Computed values

When trigonal NiCm₆Si₂S₁₄ (space group P3, trigonal) is calculated with r²SCAN, the net moment is 0.00 μB per formula unit. When tetragonal Ir₂MgMn (space group P4/mmm, tetragonal) is calculated with r²SCAN, the mean Bader charge (Mg) is 1.62 e, the mean Bader charge (Mn) is 0.91 e and the mean Bader charge (Ir) is -1.27 e. We ran r²SCAN on YCo2Sb2 (space group P4/nmm) and found that its volume is 19 Å³/atom. We ran r²SCAN on Pd8InGa2 (space group Immm) and found that its states at the Fermi level is 0.30 per eV per atom. When rhombohedral Cu₃F₁₂Fr₂Sn (space group R-3m, rhombohedral) is calculated with r²SCAN, the electron density of states mass is 3.5 m_e, the effective density of conduction states at 300 K is 1.6e+20 per cm³, the distance to the next conduction band of its spin is 0.73 eV, the distance to the conduction bottom of the other spin is 0.49 eV, the hole mass is 6.3 m_e and the hole density of states mass is 4.0 m_e. When rhombohedral CaSeTeY (space group R3m, rhombohedral) is calculated with r2SCAN+rVV10, the interband ε2 (0.5 eV) is 9.5, the interband ε2 (0.75 eV) is 2.8, the interband ε2 (1 eV) is 1.4, the interband ε2 (1.25 eV) is 8.5, the interband ε2 (1.5 eV) is 3.5 and the interband ε2 (2 eV) is 1.8. We ran r²SCAN on tetragonal MoRu₂Zn (space group P4/mmm, tetragonal) and found that its resistivity times mean free path along worst axis is 32.7 ×10⁻¹⁶ Ω m². When rhombohedral La₆O₁₂Ta (space group R-3, rhombohedral) is calculated with r²SCAN, the log moment slope with log volume is 0.31 and the hydrostatic bulk modulus is 135 GPa. We ran r²SCAN on tetragonal CoFe₄V₅ (space group P4/mmm, tetragonal) and found that its interband ε2 (0.5 eV) is 125, its interband ε2 (0.75 eV) is 51, its interband ε2 (1 eV) is 30, its interband ε2 (1.25 eV) is 25, its interband ε2 (1.5 eV) is 25 and its interband ε2 (2 eV) is 20. We ran r2SCAN+rVV10 on Zr3SeCl7 (space group P3m1) and found that its energy above hull is 3 meV/atom, its cohesive energy is 4.75 eV/atom and its density is 3.56 g/cm³. We ran r²SCAN on Ca3LaGa4 (space group P4/mmm) and found that its electrons per atom (filled shells, Ga 4p) is 2.5 and its band centre from the Fermi level (filled shells, Ga 4p) is -1.54 eV. When tetragonal Al₄La₂Pd₃Pt (space group P-4m2, tetragonal) is calculated with r²SCAN, the mean Bader basin volume (La) is 21.9 Å³, the mean Bader basin volume (Pd) is 28.6 Å³, the mean Bader basin volume (Pt) is 28.7 Å³ and the mean Bader basin volume (Al) is 9.6 Å³. When rhombohedral LaNi₂Zn (space group R-3m, rhombohedral) is calculated with r²SCAN, the colour CIELAB (L*) is 81, the colour CIELAB (a*) is -3, the colour CIELAB (b*) is 6 and the colour CIELAB (C*) is 7. When Gd4Ni6Al23 (space group C2/m) is calculated with r²SCAN, the log moment slope with log volume is 0.05 and the hydrostatic bulk modulus is 104 GPa. When orthorhombic CoMn₂O₆ (space group Cmce, orthorhombic) is calculated with r2SCAN+U+rVV10, the hole mass within layers is 2.3 m_e, the hole density of states mass is 3.1 m_e, the effective density of valence states at 300 K is 1.4e+20 per cm³, the distance to the next valence band of its spin is 0.02 eV and the distance to the valence top of the other spin is 0.11 eV. When trigonal AgAu₂Ga₂Y (space group P-3m1, trigonal) is calculated with r²SCAN, the mean Bader basin volume (Y) is 15.5 Å³, the mean Bader basin volume (Ag) is 17.5 Å³, the mean Bader basin volume (Au) is 25.0 Å³ and the mean Bader basin volume (Ga) is 15.7 Å³.